1. SrPd$_{4}$Si$_{2}$(001) in P4$_{2}$/mnm, No. 136, film thickness 7.5 Å: r2SCAN+SOC D(E) averaged from about 0.2 eV below to about 0.2 eV above E$_{F}$ 0.419 states/eV per atom
2. VNi$_{2}$Ge, (010)-oriented slab, film thickness ~8 Å, plane indexed on the ordered lattice, Pt replacing the outermost Ni atoms: SOGGA D(E) averaged from about 0.2 eV below to about 0.2 eV above E$_{F}$ 0.746 states/eV per atom